Simulation summary

We ran r2SCAN on UCo₂B₂ in #139 and found that its bulk modulus B_0 is 148 GPa.